When c-BN:Si (F-43m) with Si_N on 1.56% of N sites, 1.3×10²¹ cm⁻³ (periodic doping, neutral charge state, lattice vectors held at pristine r2SCAN values, 3m symmetry at the dopant, SOC off) is calculated with LAK on r2SCAN geometries (remark: not checked against measurements; another form is close in energy, and other methods may prefer it), the calculated ε̄_p(maj) − E_V of the in-gap Si p level, majority spin is 1.63 eV, the calculated E − E_V at the bottom of the majority-spin Si p gap level is 1.49 eV, the calculated top of the majority-spin Si p impurity band in the band gap, measured from the valence band maximum is 1.81 eV, the occupancy f of the majority-spin gap level with Si p character is 100 % and the fraction of the majority-spin Si p in-gap state localized on Si is 26 %.